According to PBEsol, K$_2$LiVS$_4$ (Fddd) (+2% (001) biaxial strain, out-of-plane dimension fixed) has a harmonic mean of the directional hole effective masses of 1.776 m_0, a ΔE vs. the undeformed cell of 1.836 meV/atom and a mean in-plane stress σ$_∥$ (positive = tensile) of 0.798 GPa.
At the PBE+D3 level, ordered Mg$_{0.5}$Zn$_{0.5}$O (P3m1) (remark: doubtful) shows a harmonic mean of the directional hole effective masses of 0.772 m_0.
According to mBJ, wolframite-type MgWO$_4$ ((010) biaxial strain, ε = -1%) (remark: doubtful) has a harmonic mean of the directional hole effective masses of 2.056 m_0.
According to PBEsol, In$_2$GaP$_3$ (P3m1) (+1.5% (0001) biaxial strain, out-of-plane dimension fixed) has a harmonic mean of the directional hole effective masses of 0.135 m_0, a ΔE vs. the undeformed cell of 5.236 meV/atom and a mean in-plane stress σ$_∥$ (positive = tensile) of 2.366 GPa.
According to BLYP, ZnO (F-43m) (+3% biaxial strain in the (111) plane) has a harmonic mean of the directional hole effective masses of 0.406 m_0, a ΔE vs. the undeformed cell of 14.63 meV/atom and a mean in-plane stress σ$_∥$ (positive = tensile) of 6.552 GPa. When unstrained ZnO (P63mc) is measured, the hole mass is 0.59 m_e (overall value).
At the LDA level, ordered Sn$_{0.5}$Si$_{0.5}$S$_2$ (C2) (remark: doubtful) shows a harmonic mean of the directional hole effective masses of 1.195 m_0.
According to PBEsol, vacancy-ordered double perovskite Cs$_2$SnCl$_6$ (Fm-3m) (+2.4% (001) biaxial strain, out-of-plane dimension fixed) (remark: doubtful) has a harmonic mean of the directional hole effective masses of 1.893 m_0.
At the PBEsol level, ZrGe$_2$SiO$_8$ (P3m1) (remark: doubtful) shows a harmonic mean of the directional hole effective masses of 2.055 m_0.
According to PBE, Ba$_2$SrZr$_2$SnO$_9$ (P3m1) ((0001) biaxial strain, ε = -2%) has a harmonic mean of the directional hole effective masses of 1.193 m_0 and a mean in-plane stress σ$_∥$ (positive = tensile) of -6.014 GPa.
At the PBE level, LiNbO3-type LiTaO$_3$ (remark: doubtful: the k-points may have missed a band edge, or a crossing of bands) shows a harmonic mean of the directional hole effective masses of 1.892 m_0.
At the PBE+D3(BJ) level, ordered MoS$_{1.5}$Se$_{0.5}$ (P2$_1$/m) (+0.5% [010] uniaxial strain) shows a harmonic mean of the directional hole effective masses of 0.785 m_0, a ΔE vs. the undeformed cell of 0.230 meV/atom and a uniaxial normal stress (compression negative) of 1.001 GPa.
At the GLLB-SC level, MgGeO2 (P4mm) shows a harmonic mean of the directional hole effective masses of 1.865 m_0.
At the PBEsol level, Al4N3F3 (C2) (+2% biaxial strain in the (001) plane, other dimensions held) shows a harmonic mean of the directional hole effective masses of 2.079 m_0.
According to PBE, YSc$_2$InN$_4$ (P4mm) (2.5 GPa) has a harmonic mean of the directional hole effective masses of 0.392 m_0.
At the mBJ level, Al2PAs (R3m) shows a harmonic mean of the directional hole effective masses of 0.344 m_0.
At the vdW-DF-cx level, ZnSiN$_2$ (P3m1) shows a harmonic mean of the directional hole effective masses of 0.611 m_0, a G$_{VRH}$ of 97.98 GPa, a Young's modulus (Voigt–Reuss–Hill average) of 248.1 GPa, a c$_{11}$ of 313.1 GPa and a c$_{12}$ of 115.9 GPa.